Computed values

MoV<sub>3</sub>O<sub>8</sub> [C2/m] was studied in vdW-DF-C09, where its electronic DOS in a window of about ±0.4 eV centered on the Fermi energy equals 0.596 states/eV per atom, its spin polarisation in the vicinity of the Fermi level equals 54.73 % and its largest on-site spin moment equals 1.300 Bohr magnetons.

hP12-tungsten diboride (at p = 8 GPa) was studied in TPSS, where its electronic DOS in a window of about ±0.4 eV centered on the Fermi energy equals 0.266 states/eV per atom.

La<sub>5</sub>Sn<sub>3</sub> [P6<sub>3</sub>/mcm] was studied in SCAN, where its electronic DOS in a window of about ±0.4 eV centered on the Fermi energy equals 0.928 states/eV per atom.

spinel cobalt orthosilicate was studied in DFT (PBEsol), where its electronic DOS in a window of about ±0.4 eV centered on the Fermi energy equals 0.569 states/eV per atom, its spin polarisation in the vicinity of the Fermi level equals -97.00 % and its largest on-site spin moment equals 2.576 Bohr magnetons. When Co2SiO4 (Pnma) is measured, the ordered moment is 3.35 μB (single crystal, for Co, 2.5 K, Co2 (4c) site, neutron diffraction).

Within LAK, CoAg2Al2 [R-3m] (spins ferromagnetic) is found to have an electronic DOS in a window of about ±0.4 eV centered on the Fermi energy of 0.433 states/eV per atom, a spin polarisation in the vicinity of the Fermi level of -24.50 % and a largest on-site spin moment of 1.344 Bohr magnetons.

Within revPBE, VRu<sub>2</sub>IrO<sub>8</sub> [Imm2] (at p = 10 GPa) is found to have an electronic DOS in a window of about ±0.4 eV centered on the Fermi energy of 0.514 states/eV per atom.

cubic perovskite SrVO<sub>3</sub> (ferromagnetic configuration) was studied in LDA (VWN), where its electronic DOS in a window of about ±0.4 eV centered on the Fermi energy equals 0.325 states/eV per atom.

Within DFT (PBEsol), Ba<sub>2</sub>MnCdO<sub>4</sub> [P4/mmm] is found to have an electronic DOS in a window of about ±0.4 eV centered on the Fermi energy of 0.130 states/eV per atom and a largest on-site spin moment of 2.328 Bohr magnetons.

Within DFT (PBE), CrFeGa2 [P4/mmm] (+1.6% uniaxial strain along [110]) is found to have an electronic DOS in a window of about ±0.4 eV centered on the Fermi energy of 0.732 states/eV per atom, a largest on-site spin moment of 2.752 Bohr magnetons, an elastic strain energy of 1.715 meV atom⁻¹ and a σ (uniaxial, tension positive) of 2.809 GPa.

franklinite (zinc ferrite) (ferromagnetic configuration) was studied in DFT (PBEsol) (remark: doubtful), where its electronic DOS in a window of about ±0.4 eV centered on the Fermi energy equals 1.016 states/eV per atom and its largest on-site spin moment equals 3.262 Bohr magnetons. Experiment gives ZnFe2O4 (Fd-3m) an ordered moment of 4 μB (for Fe, 4.2 K).

ZrTaN2 [P-6] was studied in DFT (PBE) (remark: doubtful), where its electronic DOS in a window of about ±0.4 eV centered on the Fermi energy equals 0.405 states/eV per atom.

Ge<sub>6</sub>SiC<sub>5</sub> [Cm] was studied in vdW-DF-cx, where its electronic DOS in a window of about ±0.4 eV centered on the Fermi energy equals 0.199 states/eV per atom.

Within DFT-LDA, Si<sub>3</sub>C<sub>2</sub>Ge [P6<sub>3</sub>mc] (remark: doubtful: the average over energy may be far from the value at the Fermi level itself, and can even change the other way) is found to have an electronic DOS in a window of about ±0.4 eV centered on the Fermi energy of 0.273 states/eV per atom.

TaMo3S5Te3 [Pm] (+0.8% uniaxial strain along [100]) was studied in PBE+D3(BJ), where its electronic DOS in a window of about ±0.4 eV centered on the Fermi energy equals 0.301 states/eV per atom, its elastic strain energy equals 0.476 meV atom⁻¹ and its σ (uniaxial, tension positive) equals 1.154 GPa.

GeSi<sub>3</sub>C<sub>3</sub>Sn [P3m1] was studied in DFT-LDA, where its electronic DOS in a window of about ±0.4 eV centered on the Fermi energy equals 0.156 states/eV per atom.

TaMo<sub>3</sub>S<sub>6</sub>Se<sub>2</sub> [Imm2] (ε_[100] = +1%, uniaxial) was studied in AM05 (remark: doubtful), where its electronic DOS in a window of about ±0.4 eV centered on the Fermi energy equals 0.233 states/eV per atom.